Computed values

LAK on r2SCAN geometries predicts that an In atom (bonded to 5 O; 3.31 Å from the defect) at an O vacancy (charge +2; the missing O was bonded to 2 In, 1 Ga and 1 Zn; nearest metals Zn at 2.5 Å, In at 2.8 Å, Ga at 2.8 Å, In at 3.3 Å and In at 3.5 Å) in amorphous In-Ga-Zn oxide (In:Ga:Zn = 3:2:1) (remark: such values missed their lab check, which had only other elements; a learned potential made the glass; includes a lasting rearrangement of the glass) has a quadrupole coupling C_Q of ¹¹⁵In of 196 MHz.

HSE gives non-defect O atom near the interface of a-InGaZnO<sub>4</sub> with an a-SiO<sub>2</sub> overlayer (4.3 Å into the amorphous InGaZnO4 from interface 2, total charge +1, reaction: O-H → H on another O, sought towards the channel's middle) (remark: one path at one site in one model; the products have a lower arrangement; not checked against measurements) a reverse barrier of 0.50 eV and a reaction energy (final less initial state) of -0.12 eV.

r2SCAN + transition-state theory with a kT/h prefactor predicts that a regular Hf-O bond near the interface of monoclinic HfO2(001) on amorphous SiO2 (0.3 Å into the monoclinic HfO2 from interface 1, total charge 0, reaction: Hf-O + NH3 → Hf-NH2 + H-O) (remark: one path at one site in one model; not checked against measurements) has a log10 of the zero-point-corrected forward rate per second (at 125 °C) of -14.2, a log10 of the zero-point-corrected forward rate per second (at 400 °C) of -2.9, a log10 of the zero-point-corrected reverse rate per second (at 125 °C) of 4.0 and a log10 of the zero-point-corrected reverse rate per second (at 400 °C) of 7.9.

r²SCAN predicts that N occupying the oxygen site in underdense a-InGaZnO<sub>4</sub> (ρ = 4.75 g cm⁻³) (at an O site originally bonded to Ga at 1.84 Å, In at 2.04 Å, In at 2.11 Å) (remark: a learned potential made the glass; not checked against measurements, and a related check on crystals missed; a single hole may be bound too weakly; one site in one model; the holes would rather be in the valence band) has an effective correlation energy U of 1.22 eV.

detailed balance with unit sticking on RPBE//rev-vdW-DF2 gives CH3CCH adsorbed on Si-terminated PtSi(011) (axes b < a < c) (remark: the same calculation in rev-vdW-DF2 missed its lab check on binding energies) a log10 of the desorption rate constant in s⁻¹ (200 °C) of 0.1, a log10 of the desorption rate constant in s⁻¹ (300 °C) of 3.1 and a log10 of the desorption rate constant in s⁻¹ (400 °C) of 5.1.

RPBE//rev-vdW-DF2 predicts that CHCCHCCHCHO adsorbed on Ru(0001) (remark: the same calculation in rev-vdW-DF2 missed its lab check) has an adsorption energy (negative if bound) of -4.21 eV and a formation energy (against CH4(g), H2O(g) and H2(g)) of 7.87 eV.

rev-vdW-DF2 gives an ordered monolayer of the alcohol C4H10O (R-OH → RO* + ½ H2, R = butyl) on unmodified copper (111) (5.21 molecules per nm², 2 per cell) (remark: this kind of calculation missed its lab check) a monolayer thickness (from the uncoated surface's top atom to the molecules', not counting H) of 5.9 Å.

LDA on r2SCAN+rVV10 geometries gives a wurtzite-phase Al<sub>0.67</sub>Sc<sub>0.33</sub>N (0001) layer between two grounded Ti-terminated TiN (111) contacts (8 cation planes thick, ordered alloy with zigzag chains of the rarer cation, rock-salt TiN strained to fit the film, abrupt single-domain model, with 2/3 N added for each outermost cation at its top interface) (remark: not checked against measurements; the electrode is strained by up to 5.6%; an electrode reconstructed) a difference between the polarities in the two interfaces' mean electron barrier (polarized up minus down) of -0.55 eV and an energy difference between the polarities (polarized up minus down) of -2.24 J/m².

rev-vdW-DF2 gives adsorbed C<sub>2</sub>H<sub>5</sub> on the silicon-terminated (210) surface of TiSi (indexed with b < c < a) a net Bader charge on the adsorbate of -0.63 e, a work function change on adsorption (one adsorbate per 0.97 nm²) of -0.44 eV and a highest harmonic wavenumber of the adsorbate of 3002 cm-1.

r²SCAN gives the perfect 60° dislocation in ZnTe in #216 (Burgers vector 1/2⟨110⟩, line along ⟨110⟩, glide plane (111), core structure: glide set, with a 5/7 ring and a single period, dipole array with cores 21 Å apart) (remark: not checked against measurements) a prelogarithmic elastic factor of 0.302 eV/Å and an excess volume per unit length (mean of the Te and Zn cores) of 0.8 Å³/Å.

PW6B95-D3(BJ)//ωB97X-D3(BJ) predicts that the product complex of the gas-phase reaction HfCp2Cl2 + Si(OH)(NH2)3 → Hf(OSi(NH2)3)CpCl2 + CpH (singlet; second reactant: a molecular model of a silanol on nitride; surface modeled: silicon nitride) (remark: not checked against measurements) has an enthalpy at 298 K relative to the separated reactants of -46.1 kJ/mol.

rev-vdW-DF2//r2SCAN+rVV10 predicts that atomic Cl adsorbed on a free monolayer of h-BN (coverage 0.74 per nm²) (remark: not checked against measurements) has an adsorption energy (negative if bound) of -0.73 eV and an adsorption energy (against half a free Cl2 molecule) of 0.69 eV.